Computed values

formula; symmetry; system; method; remark; result
Mo4SSeTe6; Pm; In-on-Mo substitution (InMo) (site 1 of 4), 1 in 8; MACE-MPA-0 (machine-learned potential); doubtful: it includes the strain energy of another functional's geometry; energy of substitution 2.58 eV
Sn2GeSiO8; Imm2; Bi-on-Sn substitution (BiSn) (site 2 of 2), 16.7% Bi; HSE06 hybrid DFT; doubtful: the run may have ended in a false, metastable or unconverged electronic or spin state; "calculated widest DOS gap near the Fermi level EF 1.587 eV; net spin magnetisation per cell 0.000 μB; largest single-site spin moment (m_max) 0.000 μB"
InTe; P63/mmc; neutral Te-on-In antisite, 32-atom cell, Te-rich; SevenNet-0+D3(BJ) (machine-learned potential); -; ΔEf 0.61 eV
ordered Hf0.5Zr0.5N; Pmmn; (100) surface, 9.4 Å film; r2SCAN meta-GGA; -; density of electronic states g(E) within roughly 0.2 eV on either side of the Fermi level 0.476 states/eV per atom